r²SCAN+rVV10 gives a surface Cl atom (bonded to Ge; level with the surface's top heavy atom; one of 8 alike) of Cl-covered Ge(100)-p(2×1) with all dimers doubly occupied (one Cl per dimer Ge) a bond length Cl-Ge of 2.15 Å.
HSE06 gives a Nb interstitial defect (Nb_i) in diamond cubic silicon (space group Fd-3m, No. 227) (charge +1, spin 1, about C3v symmetry, nucleus: Si with 4 Si at 2.35 to 2.36 Å, 4.52 Å from the atom with the most spin, mean of 3 alike) (remark: sensitive to the k-mesh; the isotropic part lacks core polarization) a principal ²⁹Si hyperfine value (smallest in size) of 4.29 MHz, a principal ²⁹Si hyperfine value (middle in size) of 4.47 MHz and a principal ²⁹Si hyperfine value (largest in size) of 5.23 MHz.
BEEF-vdW on rev-vdW-DF2 geometries predicts that an ordered monolayer of the alkyne C12H5F17 (R-C≡CH → RCC* + ½ H2, R = 1H,1H,2H,2H-perfluorodecyl) on pristine (110) facet of W (2.36 × 10¹⁴ molecules/cm², 1 per cell) (remark: this kind of calculation missed its lab check; such changes were mostly too negative) has a change in work function on coating of 0.02 eV.
r²SCAN+rVV10 gives a C atom (in C16H41N4Nb; bonded to N and 3 C) of reacted Nb(NtBu)(NEt2)3 (turned into C16H41N4Nb (with H2 from the slab, on O)) on (101) surface of α-cristobalite SiO2 with a single-silanol density of 4.9 nm⁻² (θ = 0.61 nm⁻²) (remark: other products may be lower) a bond length C-N of 1.45 Å, a bond length C-C of 1.53 Å and a height above the adsorbate-free surface's top heavy atom of 2.6 Å.
rev-vdW-DF2 predicts that CCHCH2CCCHCHC* + O* -> CCHCHCCCH2CC* + OH* on Ir (211) has a C-H distance in the transition state (breaking bond) of 1.46 Å, a H-O distance in the transition state (forming bond) of 1.25 Å, a magnitude of the transition state's imaginary frequency (rigid slab) of 1568 cm-1, a net Bader charge on the adsorbate in the transition state of -1.57 e and a zero-point correction to the forward barrier of -0.14 eV.
rev-vdW-DF2 predicts that the transformation of surface-bound Ti(NH2)F3 into surface-bound Ti(HF)(NH)F2 on the nitrogen/titanium-terminated (100) face of TiN has a N-H distance in the transition state (breaking bond) of 2.70 Å, a F-H distance in the transition state (forming bond) of 0.94 Å, a magnitude of the transition state's imaginary frequency (rigid slab) of 223 cm-1, a net Bader charge on the adsorbate in the transition state of -0.52 e and a zero-point correction to the forward barrier of -0.12 eV.
r²SCAN + Boltzmann transport gives Si-terminated fluorite NiSi2(111) with 8.0 H atoms per nm², deposited at random and annealed (mean of 2 samples, cut with its top layer 0.78 Å above the next (Ni) layer, 151 Å² surface cell) (remark: this method missed its lab check on pure metals) a diffuseness 1 - p of electron scattering (share of drift momentum lost, 0 if specular) of 0.613 and an added resistivity times thickness per surface of a thick film of 18.59 μΩ cm nm.
B2GP-PLYP-D3(BJ)//ωB97X-D3(BJ) predicts that dissociative electron attachment to gas-phase InCl2Br yielding InCl2⁻ + Br (remark: not checked against measurements) has a thermochemical threshold energy at 0 K of -0.19 eV.
r²SCAN+rVV10 predicts that polar orthorhombic (Pca21) Hf0.5Zr0.5O2 with Gd on 12.5% of the cation sites and compensating vacancies on 3.12% of the O sites ((001) film, -2% biaxial strain, one Hf14Zr14Gd4O62 SQS) has a mean Born effective charge of Gd of 4.02 e, a mean Born effective charge of Hf of 5.18 e, a mean Born effective charge of Zr of 5.29 e and a mean Born effective charge of O of -2.62 e.
r²SCAN+rVV10 predicts that the fluorinated wurtzite ZnO(0001) surface with 5.6 bridging F atoms per nm², following uptake of 7.4 HF molecules per nm² (1.08 nm² slab cell) (remark: a rebuilt layer, which a real surface needn't reach; the polar slab has an unscreened field) has a highest occupied level of the slab's upper half (relative to vacuum) of -6.54 eV and a lowest unoccupied level of the slab's upper half (relative to vacuum) of -4.79 eV.
PBEsol predicts that a F substitutional on O adjacent to a vacant O site (FO–VO) in monoclinic zirconium dioxide (at the lowest point of the migration energy curve) (remark: the pair may not be bound; a rival form or path lies close; not checked against measurements) has a relaxation volume (charge +3, Fermi level at the valence band top) of -2.5 Å³ and a relaxation volume (charge +3, Fermi level at the conduction band bottom) of 0.3 Å³.
r²SCAN+rVV10//rev-vdW-DF2 gives the reaction Al(iPr-amd)Cl2* → Al(iPr-amd)Cl* + Cl* on Al-terminated θ-CuAl2(001) (iPr-amd: N,N'-diisopropylacetamidinate) (remark: the same calculation in rev-vdW-DF2 missed its lab check) an activation barrier from the adsorbed reactant of 0.40 eV and an energy of the transition state relative to the gas-phase reactant of -1.08 eV.
optB88-vdW//rev-vdW-DF2 predicts that loss of one H atom from adsorbed C2H6 to the surface, forming C2H5* and H*, on Si-terminated TiSi2 (C54) (111) (remark: the same calculation in rev-vdW-DF2 missed its lab check) has an activation barrier from the adsorbed reactant of 1.47 eV and an energy of the transition state relative to the gas-phase reactant of 1.19 eV.
scalar-relativistic Hartree-Fock gives an isolated pair of neutral Nb and Ru atoms (lowest electronic state found, relative to the separate atoms) (remark: not checked against measurements) an interaction energy (0.3 Å apart) of 10721.9 eV, an interaction energy (0.35 Å apart) of 7317.9 eV, an interaction energy (0.4 Å apart) of 5168.7 eV, an interaction energy (0.45 Å apart) of 3625.5 eV, an interaction energy (0.5 Å apart) of 2618.8 eV and an interaction energy (0.6 Å apart) of 1481.3 eV.
HSE06 gives wurtzite AlN:Si with 6.25% cation-site substitution and 2.08% of cation sites vacant for charge compensation (no applied stress, one SQS realization with cell contents Al44Si3N48) a static permittivity perpendicular to c (at fixed strain) of 7.89 and a static permittivity along c (at fixed strain) of 9.31.
ωB97M-V//ωB97X-D3(BJ) predicts that gaseous HfEt(NMe2)3 (name: tris(dimethylamido)(ethyl)hafnium) (remark: not checked against measurements; the ion is at best metastable) has an adiabatic electron affinity of -0.71 eV and an anion vertical detachment energy of 0.29 eV.
r2SCAN predicts that ZrRhSn (space group P-62c) (r2SCAN structure) has a ballistic conductance per area (across the (0001) plane) of 0.363 ×10¹⁵ S/m², a ballistic conductance per area (across the (10-10) plane) of 0.111 ×10¹⁵ S/m², a ballistic conductance per area (across the (11-20) plane) of 0.114 ×10¹⁵ S/m² and a ballistic conductance per area (across the (10-11) plane) of 0.249 ×10¹⁵ S/m².
r²SCAN-D4//ωB97X-D3(BJ) gives the gas-phase dissociative electron attachment e⁻ + InCpMe → InCp + CH3⁻ (remark: not checked against measurements) a thermochemical threshold energy at 0 K of 0.31 eV.
detailed balance with unit sticking on optB88-vdW//rev-vdW-DF2 predicts that H2O adsorbed on the Ru(10-11) surface (remark: the same calculation in rev-vdW-DF2 missed its lab check on binding energies) has a log10 of the desorption rate constant in s⁻¹ (200 °C) of 8.5, a log10 of the desorption rate constant in s⁻¹ (300 °C) of 9.6 and a log10 of the desorption rate constant in s⁻¹ (400 °C) of 10.2.
ωB97X-D3(BJ) predicts that the reactant complex (RC) for the ligand-exchange reaction NbCl5 + SiH(CH3)3 → NbHCl4 + SiCl(CH3)3 in the gas phase (S = 0) has an entropy at 298 K and 1 bar relative to the separated reactants of -151.0 J/(mol K), a Nb-Si distance (additional bond between the two reactants) of 3.45 Å, a Nb-Si Mayer bond order (additional bond between the two reactants) of 0.14 and a total Hirshfeld charge on the first reactant's atoms of -0.12 e.
RPBE-D3//r²SCAN+rVV10 predicts that SiH3 adsorbed on amorphous Al2O3 with 7.2 OH per nm² (coverage 0.90 per nm², intact) (remark: not checked against measurements; one small patch, and a learned potential made the glass; the surface is metastable, as it has a lower form) has an adsorption energy (negative if bound) of -0.35 eV.
unimolecular rate theory on PBE0-D3(BJ) gives gaseous SiHF3 (10 Pa in a N2 background of 100 Pa) (remark: the same calculation in ωB97M-V missed its lab check on main-group rates) a log10 of the total one-step unimolecular decomposition rate in s⁻¹ (100 °C) of -35.0, a log10 of the total one-step unimolecular decomposition rate in s⁻¹ (200 °C) of -24.6, a log10 of the total one-step unimolecular decomposition rate in s⁻¹ (300 °C) of -17.9 and a log10 of the total one-step unimolecular decomposition rate in s⁻¹ (400 °C) of -13.2.
HSE06 on r²SCAN+rVV10 geometries gives rock salt AlN with Ge on 6.25% of the cation sites and compensating vacancies on 2.08% of the cation sites (stress-free, one quasi-random Al44Ge3N48 cell) (remark: not checked against measurements) a highest filled level relative to the wurtzite phase's (aligned at the anions) of -0.53 eV and a lowest empty level relative to the wurtzite phase's (aligned at the anions) of 0.13 eV.
PBEsol + Boltzmann transport with a constant mean free path predicts that YSn2 (space group Cmcm) (r2SCAN structure, axes c < a < b) (remark: not checked against measurements) has a transverse orbital magnetoresistance Δρ/ρ (averaged over three axes, with field times mean free path at 100 T nm) of 2.0 %, a transverse orbital magnetoresistance Δρ/ρ (averaged over three axes, with field times mean free path at 1000 T nm) of 46 %, a longitudinal orbital magnetoresistance Δρ/ρ (averaged over three axes, with field times mean free path at 100 T nm) of 1.1 % and a longitudinal orbital magnetoresistance Δρ/ρ (averaged over three axes, with field times mean free path at 1000 T nm) of 22 %.